Calculated properties

According to SevenNet-0 (machine-learned potential), PtCoMn (I4mm) (under biaxial strain of +1.5% in the (100) plane) has an energy relative to the unstrained cell of -0.322 meV/atom and a mean in-plane stress, positive in tension of 0.015 GPa.
At the GGA-PBE level, Cd2SeS (P-4m2) (under biaxial strain of +0.75% in the (001) plane) shows an energy relative to the unstrained cell of 0.357 meV/atom and a mean in-plane stress, positive in tension of 0.329 GPa.
According to GGA-PBE, Pd5PtFe6 (P4/mmm) (ε_[100] = -0.8%, uniaxial) (remark: doubtful) has an energy relative to the unstrained cell of 0.737 meV/atom.
At the PET-MAD-S 1.6 (machine-learned potential) level, Nb2HfCN2 (Imm2) (ε_[010] = +1.2%, uniaxial) shows an energy relative to the unstrained cell of 2.518 meV/atom and a uniaxial stress, positive in tension of 5.928 GPa.
According to GGA-PBEsol, GaAlIn4As4Sb2 (P3m1) (ε_[1-100] = -2.4%, uniaxial) has an energy relative to the unstrained cell of 3.406 meV/atom and a uniaxial stress, positive in tension of -1.677 GPa.
At the GGA-PBEsol level, CdTe (P6422) (ε_[0001] = +1%, uniaxial) shows an energy relative to the unstrained cell of 0.389 meV/atom and a uniaxial stress, positive in tension of 0.438 GPa.
At the GGA-PBEsol level, ScGe2NbO8 (I-4) (ε_[001] = +1%, uniaxial) shows an energy relative to the unstrained cell of 0.639 meV/atom and a uniaxial stress, positive in tension of 2.370 GPa.
According to r2SCAN+rVV10, Hg3CdMg2O6 (R3) (under biaxial strain of -1% in the (0001) plane) has an energy relative to the unstrained cell of 0.983 meV/atom and a mean in-plane stress, positive in tension of -1.071 GPa.